Formula; Space group; System; Functional; Remark; Result; lab value
Hf3ZrCN3; Pmmm; -; DFT (LDA); -; density of states within about 0.2 eV of the Fermi level 0.293 states/eV per atom; -
Fe2TbB2; I4/mmm, #139; -; DFT (r2SCAN); doubtful: it relaxed to a cell whose proportions differ from the given one's by over 8%; "density of states within about 0.2 eV of the Fermi level 1.222 states/eV per atom; spin polarisation near the Fermi level -70.03 %; largest spin moment on one atom 6.128 μB"; -
Sn2In2Mg4CaSr; Amm2, #38; -; DFT (LDA); -; density of states within about 0.2 eV of the Fermi level 0.284 states/eV per atom; -
Ga3Ir2; P-3m1, #164; -; DFT (r2SCAN); -; density of states within about 0.2 eV of the Fermi level 0.494 states/eV per atom; -
L12 Pd3Fe; -; +4.5% biaxial strain in the (110) plane, other dimensions held; DFT (LDA); -; "density of states within about 0.2 eV of the Fermi level 1.165 states/eV per atom; mean Fermi velocity 2.527 10⁵ m/s; spin polarisation near the Fermi level -56.01 %; largest spin moment on one atom 3.207 μB; energy relative to the unstrained cell 74.23 meV/atom; mean in-plane stress, positive in tension 17.44 GPa"; unstrained Pd3Fe (Cu3Au type, Pm-3m): ordered moment 2.7 μB (for Fe)
CuLaSi2; R-3m, #166; -; AM05; -; "density of states within about 0.2 eV of the Fermi level 0.278 states/eV per atom; mean Fermi velocity 5.067 10⁵ m/s"; -
Sn5Ge2Si3; Imm2; -2.4% biaxial strain in the (100) plane; DFT (LDA); -; "density of states within about 0.2 eV of the Fermi level 0.135 states/eV per atom; energy relative to the unstrained cell 8.660 meV/atom; mean in-plane stress, positive in tension -2.114 GPa"; -
Zr2BiSb; R3m; -; DFT (r2SCAN); -; "density of states within about 0.2 eV of the Fermi level 0.290 states/eV per atom; mean Fermi velocity 2.914 10⁵ m/s"; -
AuIr2Ti; P4/mmm, #123; on the lattice of TiIr2Cu; SCAN+rVV10; -; "density of states within about 0.2 eV of the Fermi level 0.462 states/eV per atom; mean Fermi velocity 5.087 10⁵ m/s"; -
IrTi2N; R-3m, #166; -; HISS; -; "density of states within about 0.2 eV of the Fermi level 0.489 states/eV per atom; mean Fermi velocity 5.253 10⁵ m/s"; -
ZnAgAl; P-6m2, #187; on the lattice of MgAgZn; LAK; -; "density of states within about 0.2 eV of the Fermi level 0.306 states/eV per atom; mean Fermi velocity 9.633 10⁵ m/s"; -
W2B; I4/mcm, #140; +3% uniaxial strain along [100]; DFT (r2SCAN); -; "density of states within about 0.2 eV of the Fermi level 0.545 states/eV per atom; energy relative to the unstrained cell 14.37 meV/atom; uniaxial stress, positive in tension 12.01 GPa"; -